Calculated properties

* the fcc Cu(111) / Pnma Rh2Si(010) junction, listed from the bottom up, matched at 14:2 surface cells, strained by up to 2.7%, close-packed rows parallel: LAK + Landauer transport (remark: the same calculation in r2SCAN missed its lab check on sharp joins of pure metals; an idealized interface) RA product 2.11 fΩ m², mean electron reflection probability for incidence from the lower Cu 75.3 %, R̄ (incident from the upper Rh2Si) 40.7 %, Landauer–Büttiker conductance per unit area 0.2745 ×10¹⁵ S/m²
* N_O in amorphous In-Zn oxide (In:Zn = 1:1), at an O site originally bonded to Zn at 1.97 Å, Zn at 1.98 Å, Zn at 2.02 Å, In at 2.21 Å: HSE06 (relaxed in HSE06) (remark: a learned potential made the glass; not checked against measurements, and a related check on crystals missed; one site in one model) effective electron correlation energy (U) -0.19 eV
* stack of monoclinic HfO2(001) between TiN(111) electrodes, interface 1: PBEsol (remark: one small model of the interface; the same calculation in HSE06 failed its lab check on electron barriers) ΦB,p at the metal/oxide interface 3.63 eV
* layered hexagonal (held flat) AlN with Lu on 16.7% of the cation sites, clamped to the wurtzite phase's (0001) plane at +1% biaxial strain, one quasi-random Al40Lu8N48 cell: LDA (remark: not checked against measurements) film energy relative to the wurtzite-type film 275.8 meV per formula unit
* second intermediate in the aqueous cleavage of the Si-F bond of Si(OSiH3)3-F (a cluster model of fluorinated SiO2) by water (helped by NH4⁺), 3 further explicit waters, etchant at 1 mol/L, associative path; at this point: adduct: ωB97M-V/SMD//B3LYP-D4 Wiberg bond index of the Si–F bond to the leaving group 0.47, intrinsic atomic orbital partial charge on the central silicon atom 1.90 e, leaving F atom charge (IAO) -0.63 e
* the reaction Mo((CH3)3CN)(N(CH3)2)2* → Mo(N(CH3)2)2* + (CH3)3CN* on Si-terminated Mo3Si(110): rev-vdW-DF2 TS Mo···N distance (bond cleavage) 2.50 Å, magnitude of the imaginary vibrational wavenumber at the saddle point, slab kept rigid 125 cm^-1, total net Bader charge of the adsorbed species in the TS geometry -1.94 e, ΔE_ZPE‡ for the forward reaction -0.06 eV
* gaseous TaCl4(PH3), name: tetrachloro(phosphine)tantalum: ωB97M-V//ωB97X-D3(BJ) (remark: not checked against measurements) EA_ad 2.02 eV
* In-Zn-O in the amorphous phase (In:Zn at. ratio 1:3), Zn atom (neighbours O at 1.97, 2.05, 2.14, 2.17 and 2.17 Å; nearest metal Zn at 2.78 Å), defect-free, quenched sample 1: LAK ΔSCF on r2SCAN geometries (remark: not checked against measurements; a learned potential made the glass) Zn 2p binding energy relative to the average for zinc in the defect-free film -0.12 eV
* the reaction Ta(NH2)Cl2* → Ta(HCl)(NH)Cl* on N-terminated ε-TaN(10-11): optB88-vdW//rev-vdW-DF2 (remark: the same calculation in rev-vdW-DF2 missed its lab check) barrier height from the adsorbed reactant to the transition state 2.54 eV
* adsorbed atomic H on Si-terminated Mo5Si3(110): rev-vdW-DF2 net atoms-in-molecules (AIM) charge of the adsorbate -0.38 e, ΔΦ (after minus before adsorption) at one adsorbate per 1.01 nm² -0.01 eV, highest unscaled harmonic adsorbate frequency ω_max 1323 cm^-1
* the reaction 3/2 MoSi2(s) + MoF6(g) → 1/2 Mo5Si3(s) + 3/2 SiF4(g): rev-vdW-DF2 (remark: this method missed its lab check, putting depositions too far uphill) ΔE_elec of reaction -5.40 eV, ΔG at 200 °C with each gas at 1 bar -5.75 eV, ΔG at 300 °C with each gas at 1 bar -5.83 eV, ΔG at 400 °C with each gas at 1 bar -5.90 eV
* Ti3AlC(001)/a-HfO2/Ti3AlC(001) stack, Al atom (bonded to 7 Ti at 2.68 to 2.92 Å and 1 Hf at 2.75 Å; 3.8 Å from the defect's centre; 0.3 Å into the electrode from the electrode's outer plane) at Si on Hf's site (3.2 Å into the amorphous HfO2 from the electrode's outer plane) in a stack: PBEsol ΔSCF on r2SCAN geometries (remark: atoms' shifts narrowly missed their lab check; one small model of the interface; the stack's own moments are left out; the frozen core made Al's shifts 12% off in test molecules) Al 2p core-level shift relative to the same atom in the defect-free structure -0.09 eV, contribution of initial-state effects to the aluminum 2p XPS shift compared with the same atom without the defect 0.04 eV, core-hole screening contribution to the Al 2p shift with respect to the same atom in the absence of the defect -0.13 eV
* an isolated pair of neutral K and In atoms, lowest electronic state found, classical scattering by the repulsive part of the potential, by centre-of-mass energy: scalar-relativistic r2SCAN (remark: not checked against measurements) momentum-transport cross section for collisions at 100 eV 4.51 Å², momentum-transport cross section for collisions at 300 eV 2.64 Å², momentum-transport cross section for collisions at 1000 eV 1.38 Å², momentum-transport cross section for collisions at 3000 eV 0.684 Å²
* C1 Si1 (P63mc), (01-12)-oriented surface, 4H polytype, 16.5 Å slab, relaxed in the 1×1 cell, a cut that shares one atomic plane's atoms between the two sides, with C outermost on both sides, on one of the slab's two faces, for the outermost C atom: r²SCAN (remark: may depend on the slab's thickness) minimum C-Si distance 1.769 Å, local magnetic moment 0.00 Bohr magnetons, shortest C-C interatomic distance 1.387 Å
* hydroxylated monoclinic HfO2(-111), with 2.3 terminal OH and 2.3 bridging OH per nm², O atom (in C2H7OSi; bonded to H and Si, and to Hf of the surface) of the adsorbed product of the step O-SiMe2(NMe2)* + H2O → O-SiMe2(OH)* + HNMe2 (earlier: SiMe2(NMe2)2 binds at O-H and loses NMe2 as HNMe2), coverage 0.76 per nm²: HSE06 ΔSCF on r2SCAN+rVV10 geometries (remark: its lab check passed, but had no case like this; the product may have lower forms) oxygen 1s ionisation energy referred to the adsorbate-free surface's vacuum level after calibration against a single measured line 538.24 eV, O 1s core-level shift with respect to the substrate line 3.05 eV
* zinc-blende ZnTe, Co substitutional on Zn, with the pure elements as reservoirs: HSE06 (remark: a hybrid suits this metal reservoir poorly; not checked against measurements) formation energy for EF in the middle of the band gap 0.28 eV, thermodynamically stable charge state at EF = E_VBM + Eg/2 0.00 e, E_form at the VBM (q = 0) 0.28 eV, E_form at the VBM (q = -1) 1.85 eV